Calculated properties

HF-induced Si–Si bond scission in the silicon model cluster SiH2(OH)–SiF3 in the aqueous phase, microsolvated by 3 extra waters, 1 mol/L etchant, associative route
functional: LC-ωPBE-D3(BJ)/SMD//B3LYP-D4
remark: this method missed its lab check; the change with temperature is unreliable
log10 of the per-bond transition state theory rate in s⁻¹ at 80 °C in 1 M etchant: 3.7

aqueous cleavage of the Sn-O bond of Sn(OH)3-OZn(OH)(H2O)2 (a cluster model of an oxide of In, Ga, Zn or Sn, such as IGZO or ITO) by water, extra explicit H2O: 3, medium: pure water, reaction: hydrolysis
functional: PBE0-D3(BJ)/SMD//B3LYP-D4
remark: this method missed its lab check; the change with temperature is unreliable; the metal has fewer neighbors than in many solids, so may react far more easily than its film; the metal may hold too few waters; ωB97M-V's barriers on metals are below measured ones; forms with a further bridge, which can be much lower, were left out
log10 of the per-bond transition state theory rate in s⁻¹ at 80 °C in pure H2O: 6.4
log10 of the per-bond transition state theory rate in s⁻¹ at 160 °C in pure H2O: 7.4